Simulation summary

HSE predicts that SnCdCu2SeSTe2 (Cm, monoclinic) has an energy relative to the composition-weighted average of Cu2CdSnSe2Te2 and Cu2CdSnS2Te2 in their Fmm2 forms of -1.555 meV/atom.